DFT results

At the transition-state theory on RPBE//r2SCAN+rVV10 level, the etch step (*O)(*Si)(*SiH)SiH + HCl(g) → (*Si)(*SiH)SiHCl + *OH (HCl breaking the Si-O back bond; O inserted in one of its back bonds) on Si(100)-2×1 with the dangling bond of every dimer atom saturated by one H (1.18 nm² cell) (remark: r2SCAN+rVV10 missed its lab check on barriers) shows a log10(r/s⁻¹) for barrier crossing per vacant site from the gas at 1 Torr and 25 °C of -16.8, a log10(r/s⁻¹) for barrier crossing per vacant site from the gas at 1 Torr and 250 °C of -8.5 and a log10(r/s⁻¹) for barrier crossing per vacant site from the gas at 1 Torr and 600 °C of -4.0.